DFT results

Calculations on In4PAs2Sb [#82] with PET-OMAD-S (machine-learned potential) yield a bulk elastic modulus of 53 GPa.

With DFT-PBEsol, we obtain for ScCN2F [#63] a bulk elastic modulus of 75 GPa.

Calculations on VAu2 [#71] with PET-OMat-S (machine-learned potential) (remark: not the ground state; doubtful: it relaxed to a cell whose proportions differ from the given one's by over 8%) yield a bulk elastic modulus of 126 GPa.

Calculations on Sc4CoPd2Zn [#166] with DFT (r2SCAN) yield a bulk elastic modulus of 110 GPa.